Simulation summary

Q: What does AM05 give for LiBSe2 (No. 8) (remark: doubtful: it relaxed to a cell whose proportions differ from the given one's by over 8%)?
A: The computed smallest direct gap is 1.074 eV.